First-principles data

D019 Ti3In (P6_3/mmc), Pd substituting for In (PdIn), 1 in 6 | PBEsol | substitutional energy 0.3 eV